First-principles data

| Formula | Space group | Case | Functional | Remark | Result |
|---|---|---|---|---|---|
| solid Mg(thd)2(en) | - | type: molecular crystal, space group: P-1, Z (primitive): 4, model: ordered (actual crystal disordered) | rev-vdW-DF2 | - | ρ 1.096 g/cm^3 |
| zinc-blende SiGe | F-43m | interstitial Cu, an ordered alloy, charge +1, atom: Si with 4 Ge at 2.40 to 2.44 Å and 1 Cu at 2.46 Å, 2.5 Å from the defect | HSE06 ΔSCF on r2SCAN geometries | such values missed their lab check; one k-point can split like atoms by about 0.3 eV; the frozen core may make Si's shifts 10 to 20% too large | E_B(Si 2p) − E_B(Si 2p, perfect crystal) 0.41 eV |
| B-doped antipolar orthorhombic Pbca HfO2 with 6.25% B on the cation sites and 1.56% charge-compensating O vacancies on the O sites | - | relaxed lattice parameters and positions (zero stress), one Hf30B2O63 SQS, no configurational averaging | r2SCAN | not checked against measurements | min(a_pc, b_pc, c_pc) 5.040 Å; median of the three pseudocubic lattice parameters 5.043 Å; maximum pseudocubic lattice parameter 5.213 Å |
| native molybdenum oxide, modeled as amorphous MoO3 with 4.1 OH groups per nm², compared with amorphous SiO2 with 4.1 OH groups per nm² | - | initial uptake of bis(cyclopentadienyl)dihydridomolybdenum with no inhibitor, precursor pressure at the surface 10 Pa | transition-state theory on r2SCAN+rVV10 (no better than guessing on published processes) | this method missed its lab check on sticking probabilities; first steps on ideal surfaces, not a film's selectivity; one patch of a glass that a learned potential made; the limits are for a further step that takes 1 s or no time; the slab has a lower form; this approach missed its lab check on selectivity; uptake on SiO2 may be too high; uptake on oxidised Mo is rough | lower end of the estimated range of log10 of the oxidised Mo versus SiO2 uptake-rate ratio at 150 °C 0.0; lower end of the estimated range of log10 of the oxidised Mo versus SiO2 uptake-rate ratio at 250 °C -6.0; lower end of the estimated range of log10 of the oxidised Mo versus SiO2 uptake-rate ratio at 350 °C -5.4; log10 of the oxidized-Mo/SiO2 uptake rate ratio, upper limit, at 150 °C 7.5; log10 of the oxidized-Mo/SiO2 uptake rate ratio, upper limit, at 250 °C 6.9; log10 of the oxidized-Mo/SiO2 uptake rate ratio, upper limit, at 350 °C 6.5 |
| gas-phase oxidative addition of H2O to Rh(CH2CHCH2)(CO)2 to form RhH(CH2CHCH2)(OH)(CO)2 | - | - | r2SCAN-D4//ωB97X-D3(BJ) | the same calculation in ωB97M-V missed its lab check on transition metals' reaction enthalpies; a species has a lower, rearranged form | enthalpy of reaction at 298 K 79.4 kJ mol⁻¹ |
| isolated Ar⁰–I⁰ atom pair | - | for the lowest-energy unrestricted determinant found | scalar-relativistic r2SCAN | - | S² expectation value at an internuclear distance of 2 Å 0.75; S² expectation value at an internuclear distance of 2.2 Å 0.75; S² expectation value at an internuclear distance of 2.4 Å 0.75; S² expectation value at an internuclear distance of 2.6 Å 0.75; S² expectation value at an internuclear distance of 2.8 Å 0.75; S² expectation value at an internuclear distance of 3 Å 0.75 |
| methyl-terminated OSG (SiCOH) with Me/Si = 1.0 (Si22C22O33H66 cell) | - | one Xe atom, at the transition state in the bottleneck of one simulation cell, centered 0.87 Å from the nearest atom of the unperturbed glass, shortest contact Xe···H 2.90 Å | r2SCAN+rVV10 | the glass is a bond-switching model; a lower path may be missing | q_Bader(Xe) 0.04 e; max. glass-atom displacement 3.06 Å; glass strain energy 0.57 eV |
| a-In–Ga–Zn–O with cation ratio In:Ga:Zn = 2:1:1 | - | O atom (bonded to 2 In, 1 Ga and 1 Zn at 1.89 to 2.49 Å), pristine structure from quench run 7 | LAK on r2SCAN geometries | such values missed their lab check; a learned potential made the glass | ¹⁷O quadrupole coupling C_Q (eQV_zz/h) 4.70 MHz |
| *CHCHCCHCHC → *CCHCHCCHC + *H over Ru(10-11) | - | - | rev-vdW-DF2 | not checked against measurements | ΔE_rxn (species adsorbed separately) -0.52 eV |
| pristine Mo(110) | - | reaction MoO2Cl2 → MoOCl2* + O* at a full inhibitor layer of hexanethiol (bound by HexSH → C6H13* + S* + ½ H2; 2.6 per nm²), 1.54 nm² of surface per supercell | optB88-vdW//r2SCAN+rVV10 | not checked against measurements; other bonds change too; the inhibitors move aside, over an unknown barrier | energy change of reaction from isolated reactants to adsorbed products -2.40 eV |
| P at the Σ5 (310)[001] symmetric tilt grain boundary in fcc Cu | - | occupying Cu lattice sites, 1.24 solutes per nm² | LAK + Landauer transport | the same calculation in r2SCAN missed its lab check on pure metals' clean boundaries; may not be converged | segregation-induced change in GB specific resistance 0.102 fΩ m²; AR 0.259 fΩ m²; average electron reflection coefficient 22.8 %; Landauer G/A 0.8813 ×10¹⁵ S/m² |
| gas-phase ion-pair formation e⁻ + Sb(OMe)3 → Sb(OMe)2⁺ + OCH3⁻ + e⁻ | - | - | CCSD(T)//ωB97X-D3(BJ) | not checked against measurements | thermochemical reaction threshold ΔE(0 K) 8.77 eV |
| a-InZnO (In:Zn = 1:3) | - | O atom (bonded to 1 In and 3 Zn; 2.91 Å from the defect) at an O vacancy holding one H (charge -1; as H on metal; the missing O was bonded to 3 In and 1 Zn; nearest metals In at 1.7 Å, Zn at 2.0 Å, Zn at 2.2 Å, Zn at 2.7 Å and Zn at 3.0 Å) | HSE06 on r2SCAN geometries | such values missed their lab check; a learned potential made the glass; it may ionize in a larger cell; metals trap two of the electrons, and in HSE06 such forms are almost never as stable as charge +1; the sign means little, as η is near 1 | ¹⁷O quadrupole coupling C_Q (eQV_zz/h) -2.52 MHz |
| beta-Si3N4 | - | As substitutional on Si, charge -2, spin 1/2, about C1 symmetry, nucleus: N with 2 Si at 1.71 Å and 1 As at 1.91 Å, 1.91 Å from the atom with the most spin | r2SCAN on HSE06 geometries | this charge is never the stable one; in a test radical the isotropic part was over 25% off the all-electron value | a_iso(¹⁴N) 3.71 MHz; dipolar hyperfine coupling T of ¹⁴N (A∥ = A_iso + 2T) 2.65 MHz |
| amorphous In-Ga oxide (In:Ga = 3:1) | - | O atom (bonded to 4 In and 1 Ga; 3.43 Å from the defect) at interstitial H (charge +1; as a hydroxyl; nearest metals In at 2.6 Å, In at 2.7 Å, In at 2.8 Å, Ga at 2.9 Å and In at 3.5 Å) | LAK on r2SCAN geometries | such values missed their lab check; a learned potential made the glass | ¹⁷O quadrupole coupling C_Q (eQV_zz/h) 2.15 MHz |
| the gas-phase dissociation W(C2H4)(CO)5⁺ → W(C2H4)(CO)4 + CO⁺ | - | - | ωB97M-V//ωB97X-D3(BJ) | not checked against measurements; far from the other functionals | reaction energy for dissociation at 0 K 8.23 eV |
| polar orthorhombic HfO2 whose cation sites are 12.5% Gd and 6.25% Ce, with 3.12% of the O sites vacant to compensate | - | 0 GPa, Hf26Gd4Ce2O62 quasirandom supercell, single configuration, single domain, 1-axis on the long axis, 3-axis on the polarization vector as defined from cubic fluorite | r2SCAN+rVV10 | not checked against measurements; the polar phase is strongly distorted | piezoelectric tensor component e33 -0.51 C/m²; piezoelectric tensor component e31 -0.41 C/m²; piezoelectric tensor component e32 -0.63 C/m²; piezoelectric tensor component e15 0.20 C/m²; piezoelectric tensor component e24 0.52 C/m² |
| interstitial O in amorphous In-Zn oxide (In:Zn = 1:2) | - | charge -2, as an oxide ion, with O bonded to Zn at 2.08 Å, In at 2.14 Å, In at 2.20 Å, In at 2.39 Å | r2SCAN | a learned potential made the glass | highest harmonic frequency from a partial Hessian of the defect atoms only 486 cm-1; net atomic charge of that O from Bader analysis -1.29 e |
| OH-terminated m-HfO2(-111) (terminal OH: 2.3 nm⁻², bridging OH: 2.3 nm⁻²) | - | C atom (in C10H24MoN3; bonded to 3 H and N; one of 2 alike) of the adsorbed product of the step O-H* + Mo(NtBu)2(NMe2)2 → O-Mo(NtBu)2(NMe2)* + HNMe2, surface coverage 0.76 nm⁻² | r2SCAN ΔSCF on r2SCAN+rVV10 geometries | not checked against measurements; the product may have lower forms | core-level C 1s binding-energy shift (relative to C bonded to 3 H and N in gaseous Mo(NtBu)2(NMe2)2) -0.77 eV; initial-state part of the C 1s shift (relative to C bonded to 3 H and N in gaseous Mo(NtBu)2(NMe2)2) 0.36 eV; final-state (screening) part of the C 1s shift (relative to C bonded to 3 H and N in gaseous Mo(NtBu)2(NMe2)2) -1.13 eV |
| gas-phase dissociative ionization e⁻ + MoCl4(PMe3) → MoCl4 + PMe3⁺ + 2 e⁻ | - | - | PBE0-D3(BJ)//ωB97X-D3(BJ) | not checked against measurements | thermochemical reaction threshold ΔE(0 K) 9.10 eV |
| InGaZnO4 in the amorphous state | - | In atom (bonded to 4 O and 1 H; to 5 O without the defect; 1.97 Å from the defect) at interstitial H (charge -1; as H on metal; nearest metals Zn at 1.8 Å, In at 2.0 Å, Ga at 2.8 Å, Ga at 3.1 Å and In at 3.2 Å) | LAK on r2SCAN geometries | such values missed their lab check, which had only other elements; a learned potential made the glass; usually not the lowest form at this charge | C_Q(¹¹⁵In) -195 MHz |
| ZrNiAl | P-62m | r2SCAN structure | LAK | - | v_F (Fermi-surface average) 4.20 ×10⁵ m/s |
| Au substituting for Si at the Σ5 (210)[001] symmetric tilt grain boundary in diamond-cubic Si | - | substituting for Si on the boundary plane, charge 0, one solute atom per 0.99 nm² | r2SCAN | not checked against measurements | dopant or impurity segregation energy, bulk Si substitutional site as zero (negative if trapped) -0.48 eV |
| isolated Al⁰–Si⁰ atom pair | - | for the lowest-energy unrestricted determinant found | scalar-relativistic r2SCAN | - | excess of α over β electrons at an interatomic distance of 1.1 Å 1; excess of α over β electrons at an interatomic distance of 1.2 Å 1; excess of α over β electrons at an interatomic distance of 1.3 Å 1; excess of α over β electrons at an interatomic distance of 1.4 Å 1; excess of α over β electrons at an interatomic distance of 1.5 Å 1; excess of α over β electrons at an interatomic distance of 1.6 Å 1 |